DFT results

When heavily Ti-doped ZnO (P6₃mc) at a doping level of 5.9×10²⁰ cm⁻³ (1.39% of Zn replaced) (non-SOC calculation, ordered array of neutral impurities, host at its undoped r2SCAN lattice constants) is calculated with TASK on r2SCAN geometries (remark: not checked against measurements), the mean energy of the third-lowest Ti d level in the conduction band (above the valence band edge) is 4.49 eV, the bottom of the third-lowest Ti d level in the conduction band (above the valence band edge) is 4.26 eV, the top of the third-lowest Ti d level in the conduction band (above the valence band edge) is 4.84 eV, the filling of the third-lowest Ti d level in the conduction band is 0.0 % and the share on Ti of the third-lowest Ti d level in the conduction band is 56 %.